Calculated properties

| Compound | Space group | Case | Theory | Remark | Surface energy σ [J/m^2] |
|---|---|---|---|---|---|
| Sc6Rh5Ge | Immm | (001) surface, 13.7 Å film | HSE06 hybrid DFT | doubtful: it includes the strain energy of another functional's geometry | 1.63 |
| TiV3 | P4/nmm, No. 129 | (001) slab, 12.5 Å film | PET-MAD-S 1.6 (machine-learned potential) | - | 1.71 |
| Ga2AlPAs2 | Imm2, No. 44 | (010) slab, 5.9 Å film | DFT (PBEsol) | - | 0.84 |
| SrMgCu2Zn2 | P-3m1, No. 164 | (11-20) slab, 6.4 Å film | HSE06 hybrid DFT | doubtful: it includes the strain energy of another functional's geometry | 0.88 |
| SrLaAg2Ge2 | P-3m1, No. 164 | (11-20) slab, 9.1 Å film | PET-OMAD-S (machine-learned potential) | - | 0.99 |
| Y3AuZn2 | P4/mmm, No. 123 | (110) slab, 5.0 Å film | PET-OMat-S (machine-learned potential) | - | 0.92 |
| Zr2Se | P63/mmc, No. 194 | (11-20) slab, 3.5 Å film | HISS | doubtful: it includes the strain energy of another functional's geometry | 1.54 |
| MgSn5 | P-62m, No. 189 | (10-10) slab, 19.7 Å film | DFT (PBEsol) | - | 0.44 |
| Zr5C4N | Immm | (010) surface, 9.3 Å film | DFT-LDA | doubtful: it includes the strain energy of another functional's geometry | 1.93 |
| ScHfRhZn | P4mm, No. 99 | (110) slab, 6.9 Å film | DFT-LDA | - | 1.96 |
| Au3Ag2In | Pmmn | (100) surface, 9.6 Å film | OFR2 | doubtful: it includes the strain energy of another functional's geometry | 0.84 |
| BaSrGe3 | Cmcm, No. 63 | (001) slab, 6.3 Å film | HSE06 hybrid DFT | doubtful: it includes the strain energy of another functional's geometry | 0.56 |
| RbPtO6I | P312, No. 149 | (11-20) slab, 10.4 Å film | r2SCAN meta-GGA | - | 1.00 |
| PtSeTe | P21/m, No. 11 | (010) slab, 7.8 Å film | HSE06 hybrid DFT | doubtful: it includes the strain energy of another functional's geometry | 0.91 |
| Na5InO4 | Pmmn, No. 59 | (001) slab, 10.9 Å film | MACE-MPA-0 (machine-learned potential) | - | 0.67 |
| BaCuAs | P213, No. 198 | (001) slab, 6.6 Å film | r²SCAN+SOC | doubtful: it includes the strain energy of another functional's geometry | 0.62 |
| HfTa2MoC4 | C2/m, No. 12 | (010) slab, 7.9 Å film | HSE12+SOC | doubtful: it includes the strain energy of another functional's geometry | 3.48 |
| CoI2O6 | P21, No. 4 | (100) slab, 10.8 Å film | r2SCAN meta-GGA | - | 0.61 |
| IrNi2Sb6 | P-31m | (10-10) surface, 11.5 Å film | HSE06 hybrid DFT | doubtful: it includes the strain energy of another functional's geometry | 0.95 |
| magnesium sulphide | P42/mnm, No. 136 | (101) slab, 10.5 Å film | vdW-DF-cx | doubtful: it includes the strain energy of another functional's geometry | 0.74 |
| InAl2PSb2 | P3m1, No. 156 | (11-20) slab, 10.7 Å film | r²SCAN+SOC | doubtful: it includes the strain energy of another functional's geometry | 0.45 |
| InAl3As3Sb | Cm | (010) surface, 8.3 Å film | mBEEF | doubtful: it includes the strain energy of another functional's geometry | 0.66 |
| Y3N2 | R-3m, No. 166 | (11-20) slab, 6.9 Å film | r2SCAN meta-GGA | - | 1.39 |
| Ta4Al2CN | P-3m1, No. 164 | (11-20) slab, 7.5 Å film | r²SCAN+SOC | doubtful: it includes the strain energy of another functional's geometry | 2.68 |